crystal & symmetry & system & theory & DOS within ~0.2 eV of EF [states/eV per atom] \\
\hline
AlAu7 & P2/m, monoclinic & - & LDA & 0.328 \\
ZrNbO4 & R-3m, rhombohedral & +2% [0001] uniaxial strain & WC & 1.039 \\